Calculated properties

[r²SCAN] Al4PAsSb2 (space group R3m): lattice parameter along the a axis = 4.154 angstrom, unit cell dimension c = 40.85 angstrom
[GGA-PBEsol] Ca3AuAl3Ge2 (space group P31m, no. 157), Zn-on-Al substitution (ZnAl), 1 of 9 replaced: D(E) averaged from about 0.4 eV below to about 0.4 eV above EF = 0.182 states/eV per atom